DFT results

[MACE-MPA-0 (machine-learned potential)] Ni2PdRh2 (space group Immm): energy of mixing ΔE_mix (reference states: Rh4Pd and Ni4Pd, both in space group Immm) = 4.826 meV per atom